Compound & Symmetry & System & Method & Result \\
\hline
wurtzite zinc telluride & P6$_3$mc & - & PBEsol & elastic constant C33 101.8 GPa; elastic constant C44 19.69 GPa \\
CoNiCu & Imm2 & +1.5% (100) biaxial strain & PBE & theoretical band gap 0.00 eV \\